Calculated properties

When YWN₃ (space group No. 40) is calculated with DFT (r2SCAN), the Y RMS displacement per axis at 298 K is 0.082 Å, the W RMS displacement per axis at 298 K is 0.056 Å and the N RMS displacement per axis at 298 K is 0.085 Å.
We ran DFT (r2SCAN) on Ho₂ZnS₄ (space group No. 62) and found that its Ho RMS displacement per axis at 298 K is 0.094 Å, its Zn RMS displacement per axis at 298 K is 0.111 Å and its S RMS displacement per axis at 298 K is 0.096 Å.
We ran DFT (r2SCAN) on tungsten mononitride (space group No. 221) and found that its W RMS displacement per axis at 298 K is 0.050 Å and its N RMS displacement per axis at 298 K is 0.056 Å.
When ZrTeSe4 (space group P2/m) is calculated with r2SCAN+rVV10, the Zr RMS displacement per axis at 298 K is 0.114 Å, the Te RMS displacement per axis at 298 K is 0.130 Å and the Se RMS displacement per axis at 298 K is 0.105 Å.
We ran r2SCAN+rVV10 on CH4N3Rb (space group Pnma) and found that its Rb RMS displacement per axis at 298 K is 0.147 Å, its C RMS displacement per axis at 298 K is 0.124 Å, its N RMS displacement per axis at 298 K is 0.151 Å and its H RMS displacement per axis at 298 K is 0.185 Å.
When LaBS3 (space group P21/m) is calculated with DFT (r2SCAN), the La RMS displacement per axis at 298 K is 0.115 Å, the B RMS displacement per axis at 298 K is 0.107 Å and the S RMS displacement per axis at 298 K is 0.127 Å.
We ran DFT (r2SCAN) on Sr₃Ga₂O₆ (space group No. 139) and found that its Sr RMS displacement per axis at 298 K is 0.076 Å, its Ga RMS displacement per axis at 298 K is 0.063 Å and its O RMS displacement per axis at 298 K is 0.089 Å.
We ran DFT (r2SCAN) on Na₃AlAs₂ (space group No. 72) and found that its Na RMS displacement per axis at 298 K is 0.176 Å, its Al RMS displacement per axis at 298 K is 0.109 Å and its As RMS displacement per axis at 298 K is 0.116 Å.
We ran r2SCAN+U on melilite-type Ba₂CoGe₂O₇ and found that its Ba RMS displacement per axis at 298 K is 0.094 Å, its Co RMS displacement per axis at 298 K is 0.087 Å, its Ge RMS displacement per axis at 298 K is 0.078 Å and its O RMS displacement per axis at 298 K is 0.106 Å.
When double perovskite Ba₂CaTeO₆ is calculated with DFT (r2SCAN), the Ba RMS displacement per axis at 298 K is 0.084 Å, the Ca RMS displacement per axis at 298 K is 0.066 Å, the Te RMS displacement per axis at 298 K is 0.053 Å and the O RMS displacement per axis at 298 K is 0.106 Å.
When Ca₄CoO₆ (space group No. 167) is calculated with r2SCAN+U, the Ca RMS displacement per axis at 298 K is 0.076 Å, the Co RMS displacement per axis at 298 K is 0.056 Å and the O RMS displacement per axis at 298 K is 0.079 Å.
When SrGe(BO₃)₂ (space group No. 148) is calculated with DFT (r2SCAN), the Sr RMS displacement per axis at 298 K is 0.084 Å, the Ge RMS displacement per axis at 298 K is 0.062 Å, the B RMS displacement per axis at 298 K is 0.070 Å and the O RMS displacement per axis at 298 K is 0.082 Å.